Computed values

The (100) surface of Co2Ni [Cmcm] (ending in Ni over Co) was studied in DFT (r2SCAN), where its E<sub>vac</sub> − E<sub>F</sub> equals 4.5 eV. Within DFT (r2SCAN), a (111)-oriented Mg<sub>3</sub>Ir<sub>3</sub>Si<sub>8</sub> surface [#216] (outermost layer 3 Ir, subsurface Si) is found to have an E<sub>vac</sub> − E<sub>F</sub> of 4.3 eV. a (111)-oriented In<sub>4</sub>Sb<sub>3</sub>As surface [#215] (outermost layer half a plane of In, subsurface Sb<sub>3</sub>As) was studied in r2SCAN+rVV10, where its E<sub>vac</sub> − E<sub>F</sub> equals 4.8 eV. Within DFT (r2SCAN), the (10-11) surface of Sc2AsSe [R-3m] (ending in half a plane of Se over Sc) is found to have an E<sub>vac</sub> − E<sub>F</sub> of 3.8 eV. a (10-11)-oriented CaLa<sub>2</sub>C surface [#164] (outermost layer half a plane of Ca, subsurface La) was studied in DFT (r2SCAN), where its E<sub>vac</sub> − E<sub>F</sub> equals 2.5 eV. The (001) surface of CaBi2RhO6 [P21/c] (ending in BiO over BiO) was studied in DFT (r2SCAN), where its E<sub>vac</sub> − E<sub>F</sub> equals 4.3 eV. Within DFT (r2SCAN), the (100) surface of Mn3InC [Pm-3m] (ending in MnIn over Mn2C) is found to have an E<sub>vac</sub> − E<sub>F</sub> of 4.2 eV. Within DFT (r2SCAN), a (111)-oriented diamond cubic elemental silicon surface [#227] (outermost layer Si, subsurface Si) is found to have an E<sub>vac</sub> − E<sub>F</sub> of 4.7 eV. In experiments on it, the work function is 4.6 eV (single crystal, (111) face, p-type, photoemission). Within DFT (r2SCAN), the (0001) surface of Nb2W3Mo2 [R-3m] (ending in W over W) is found to have an E<sub>vac</sub> − E<sub>F</sub> of 4.1 eV. Within DFT (r2SCAN), a (100)-oriented B2 YbRh surface (outermost layer half a plane of Rh, subsurface Yb) is found to have an E<sub>vac</sub> − E<sub>F</sub> of 3.8 eV. a (10-12)-oriented SmAuGe surface [#186] (outermost layer half a plane of Au, subsurface Ge) was studied in DFT (r2SCAN), where its E<sub>vac</sub> − E<sub>F</sub> equals 4.2 eV. a (111)-oriented InCr<sub>2</sub>Se<sub>4</sub> surface [#227] (outermost layer half a plane of Cr, subsurface In) was studied in DFT (r2SCAN), where its E<sub>vac</sub> − E<sub>F</sub> equals 4.3 eV.